Simulation summary

compound; space group; case; theory; remark; result
Ga_Al point defect close to the interface of amorphous Al2O3 on amorphous In3GaZn2O8; -; a-Al2O3 side, 1.7 Å from interface 1, site with 4 O nearest neighbors; HSE06; "one site in one model; shallow levels aren't counted"; stable charge across the gap of amorphous In3GaZn2O8 0.00 e
4H-SiC; P63mc; B on C's site next to a vacancy of Si, on the hexagonal site of Si and the quasi-cubic site of C, net spin 1 μB at charge 0 and 2 μB at charge -1, in a metastable form at charge 0; HSE06; "the same atoms are lower as another defect; may be a broken-symmetry spin state; such barriers missed their lab check, and real ones can be far lower"; Marcus capture barrier (hole capture at charge -1) 0.61 eV
gaseous Ga(CH2SiMe3)Cl2; -; name: dichloro(trimethylsilylmethyl)gallium; G0W0@ωB97X-D3(BJ)//ωB97X-D3(BJ); not checked against measurements; "binding energy of occupied level 8 (counted from the highest, with levels of like energy grouped) 13.9 eV; binding energy of occupied level 9 (counted from the highest, with levels of like energy grouped) 14.2 eV; binding energy of occupied level 10 (counted from the highest, with levels of like energy grouped) 14.6 eV; binding energy of occupied level 11 (counted from the highest, with levels of like energy grouped) 14.9 eV; binding energy of occupied level 12 (counted from the highest, with levels of like energy grouped) 15.5 eV; binding energy of occupied level 13 (counted from the highest, with levels of like energy grouped) 16.0 eV"
In-Zn-O in the amorphous phase (In:Zn at. ratio 1:5); -; "O atom (bonded to 1 In and 3 Zn; 3.95 Å from the defect) at an O vacancy (charge 0; the missing O was bonded to 2 In and 2 Zn; nearest metals Zn at 1.7 Å, In at 1.9 Å, In at 2.3 Å, Zn at 2.3 Å and Zn at 2.9 Å)"; HSE06 on r2SCAN geometries; "such values missed their lab check; a learned potential made the glass; it may ionize in a larger cell"; quadrupole coupling C_Q of ¹⁷O 3.14 MHz